Within HSE06+D3(BJ), Al on the Sn site in HfSnS4 [P-3m1, no. 164] (dopant: Al, 25%) is found to have a theoretical width of the largest electronic gap close to EF of 0.511 eV and a theoretical energy separation between the highest filled and lowest empty states of 0.000 eV.
Mg on the Zn site (next to 4 Nb and 8 Zn) in ZrNbZn6 [P4/mmm, no. 123] (on 1 of 24 sublattice sites) was studied in r2SCAN, where its cell parameter a equals 3.995 angstrom, its cell parameter along the c axis equals 7.903 angstrom, its mean dopant-site bond length (CN = 12) equals 2.822 angstrom and its volume change per atom equals 0.960 %.
Within r2SCAN, Ta3Mo2 [R-3m, no. 166] is found to have an electronic density of states near the Fermi level (within about 0.4 eV) of 0.738 states/eV per atom.
Within r2SCAN, a neutral missing Te atom (site 3 of 5) in TiPt4Se5Te5 [P3m1, no. 156] (45-site supercell) is found to have an electronic density of states near the Fermi level (within about 0.4 eV) of 0.358 states/eV per atom, a spin polarization near the Fermi level of 8.27 % and a max. atomic spin moment ms of 0.122 μ_B.
I on the Cl site in a sheet of scandium oxide chloride (on 1 of 8 sublattice sites) was studied in mTASK (remark: doubtful), where its electron affinity equals 3.0 eV.
A neutral missing In atom (site 2 of 5) in In5Al3As8 [Pm, no. 6] (32-site supercell) was studied in MS-B86bl, where its max. atomic spin moment ms equals 0.285 μ_B.
A neutral Mn-on-Zr antisite in CuMnZrS4 [Imma, no. 74] (28-site supercell) was studied in PBEsol, where its electronic density of states near the Fermi level (within about 0.4 eV) equals 0.517 states/eV per atom, its spin polarization near the Fermi level equals -10.17 %, its net spin magnetization integrated over the cell equals 15.16 μ_B and its max. atomic spin moment ms equals 3.044 μ_B.
Within PET-OMat-S (machine-learned potential), Pt5In3 [Pbam, no. 55] is found to have a B0 of 160 GPa.
A neutral Si vacancy in Rb2SiAs2 [Ibam] (30-atom cell, from the pure elements) was studied in HSE06, where its defect formation energy equals 2.9 eV.
Within r2SCAN, a neutral Si-on-Al antisite in Sc3MnAl3Si2 [P31m, no. 157] (27-site supercell) (remark: not the ground state) is found to have an electronic density of states near the Fermi level (within about 0.4 eV) of 0.428 states/eV per atom, a spin polarization near the Fermi level of -22.15 %, a net spin magnetization integrated over the cell of 4.976 μ_B and a max. atomic spin moment ms of 2.580 μ_B.
A (11-20) film of YPd2Sb (about 11 Å thick (on the ordered crystal's own axes), with Ni for the outermost Pd) was studied in PBEsol, where its workfunction equals 3.9 eV.
Within PBEsol, Au on the Ni site (site 7 of 9) in Mn2Fe2Co3Ni9 [Pmm2, no. 25] (dopant: Au, 11.1%) is found to have an electronic density of states near the Fermi level (within about 0.4 eV) of 1.005 states/eV per atom, a spin polarization near the Fermi level of -16.65 %, a net spin magnetization integrated over the cell of 20.63 μ_B and a max. atomic spin moment ms of 3.081 μ_B.
Within vdW-DF-cx, Be on the Mn site in manganese aluminum [Pm-3m, no. 221] (dopant: Be, 12.5%) is found to have an electronic density of states near the Fermi level (within about 0.4 eV) of 0.912 states/eV per atom, a spin polarization near the Fermi level of -63.93 %, a net spin magnetization integrated over the cell of 12.33 μ_B and a max. atomic spin moment ms of 2.250 μ_B.
Within PBEsol, Hf2CSb [R-3m] is found to have a formation energy from the elements of -0.8 eV per atom.
Al on the B site (9-fold site) in Ba2Pd5B4 [C2/m, no. 12] (on 1 of 12 sublattice sites) was studied in r2SCAN, where its electronic density of states near the Fermi level (within about 0.4 eV) equals 0.296 states/eV per atom.
Neutral C at an interstitial site in fluorite-type plutonium(II) hydride (24-site supercell) was studied in HSE06 (remark: not the ground state), where its electronic density of states near the Fermi level (within about 0.4 eV) equals 0.493 states/eV per atom, its spin polarization near the Fermi level equals 83.47 %, its net spin magnetization integrated over the cell equals 42.83 μ_B and its max. atomic spin moment ms equals 4.271 μ_B.
Within HSE06, K2TiWN4 [I-4, no. 82] is found to have a theoretical width of the largest electronic gap close to EF of 2.969 eV and a theoretical energy separation between the highest filled and lowest empty states of 2.969 eV.
Within PBEsol, Hg3S2Se(010) [Cmc21, no. 36] (10.9 Å thick film) is found to have a valence band maximum below the vacuum level of 5.4 eV.
A neutral In vacancy (site 1 of 2) in Zn3In2Ge3N8 [Cmm2] (32-atom cell, from the pure elements) was studied in HSE06 (remark: doubtful: it includes the strain energy of another functional's geometry), where its defect formation energy equals 3.5 eV.
Within r2SCAN, Y6Au4AlGa [I4/mmm] is found to have a calculated density of 8.483 g/cc, a mean nearest-neighbour distance of 3.082 angstrom, a cell parameter a of 5.072 angstrom, a cell parameter along the c axis of 21.58 angstrom, a mean nearest-neighbour (NN) distance of aluminum for a coordination number of 8 of 3.121 angstrom and a mean nearest-neighbour (NN) distance of gallium for a coordination number of 8 of 3.121 angstrom.
Within PBEsol, VRuRhZn [F-43m, no. 216] is found to have an average volume per atom of 13 A^3/atom.
K2H4CdCr2O10 [P-1] was studied in PET-MAD-S 1.6 (machine-learned potential), where its B0 equals 37 GPa.
Within r2SCAN, Hf4TiC2N3 [Immm, no. 71] is found to have an average volume per atom of 12 A^3/atom.
A neutral S-on-Se antisite in Y8PtSe3S4 [R-3m, no. 166] (32-site supercell) was studied in r2SCAN, where its mean radial shift ⟨Δr⟩ of the defect's first neighbours (negative if inward) equals -0.071 angstrom and its maximum atomic displacement in the host lattice equals 0.083 angstrom.
Within PBEsol, the (0001) surface of Sr2PtSn6 [P-3m1] (12.0 Å film) (remark: doubtful: the cells may differ in a second way, such as a distortion that only some of them made, so their differences needn't come from the stated change) is found to have a workfunction of 4.4 eV.
Within r2SCAN, ThCd2(10-11) [P6/mmm, no. 191] (10.6 Å thick film) is found to have a mean nearest-neighbour distance of 3.049 angstrom, a slab thickness d between the centres of the outermost atoms of 8.725 angstrom and a separation of the closest pair of atoms of 2.922 angstrom.
Within r²SCAN+D3(BJ), a neutral missing vanadium atom in RbVN2 [Fd-3m, no. 227] (32-atom simulation cell, with respect to the elemental phases) is found to have a defect formation energy of 12.2 eV.
Cd on the Ga site in ZnGa2SiAs4 [I-42m, no. 121] (on 1 of 10 sublattice sites) was studied in r2SCAN, where its energy of substitution equals 1.3 eV.
Within r2SCAN, Ag substituting for Pd (site 1 of 2) in TiAl3-type Pd3In [I4/mmm] (1 in 24) is found to have an electronic density of states near the Fermi level (within about 0.4 eV) of 0.419 states/eV per atom.
A (111)-oriented film of Mn8N (about 8 Å thick, with nickel in place of the outermost manganese) was studied in PBEsol, where its electronic density of states near the Fermi level (within about 0.2 eV) equals 1.372 states/eV per atom, its spin polarization near the Fermi level equals 6.72 % and its max. atomic spin moment ms equals 1.870 μ_B.
Within BLYP, LaIrO4(001) [P21/c, no. 14] (7.4 Å thick film) (remark: doubtful: it includes the strain energy of another functional's geometry) is found to have a surface energy per unit area of 0.8 J m-2.
Within DD-r²SCANH, K on the Nb site in pyrochlore calcium pyroniobate (on 1 of 8 sublattice sites) is found to have a theoretical width of the largest electronic gap close to EF of 2.342 eV, a theoretical energy separation between the highest filled and lowest empty states of 1.178 eV, a net spin magnetization integrated over the cell of 4 μ_B and a max. atomic spin moment ms of 0.823 μ_B. Measurements on undoped Ca2Nb2O7 (phase not stated) find a band gap of 4.3 eV (powder).